Task: estimate the ωB97M-V//ωB97X-D3(BJ) result for gaseous AlCl(SH) (name: chloro(sulfanyl)aluminium).
Answer: contribution of aluminum 3s atomic orbitals to the molecular orbital that loses an electron on vertical ionization 42 %, contribution of aluminum 3p atomic orbitals to the molecular orbital that loses an electron on vertical ionization 23 %, contribution of sulfur 3p atomic orbitals to the molecular orbital that loses an electron on vertical ionization 18 %, contribution of chlorine 3p atomic orbitals to the molecular orbital that loses an electron on vertical ionization 11 %, portion of the vertically ionised orbital falling outside the shells occupied in the free atoms 7 % and rms radius of the hole orbital for vertical ionization 1.9 Å

Q: What does ωB97M-V//ωB97X-D3(BJ) give for gaseous AlMe(AsH3) (name: (arsine)(methyl)aluminium)?
A: The contribution of aluminum 3s atomic orbitals to the molecular orbital that loses an electron on vertical ionization is 42 %, the contribution of aluminum 3p atomic orbitals to the molecular orbital that loses an electron on vertical ionization is 25 %, the contribution of carbon 2p atomic orbitals to the molecular orbital that loses an electron on vertical ionization is 20 %, the portion of the vertically ionised orbital falling outside the shells occupied in the free atoms is 4 % and the rms radius of the hole orbital for vertical ionization is 1.9 Å.